{"compound": "CmPt2", "space_group": "Fd-3m, no. 227", "system": "+0.5% uniaxial strain along [111]", "method": "PBEsol", "calculated band gap [eV]": 0.00}
{"compound": "Li3CrH6", "space_group": "C2/m, no. 12", "method": "PBEsol+SOC", "largest spin moment on one atom [μB]": 2.812, "largest orbital moment on one atom, in size [μB]": 0.014}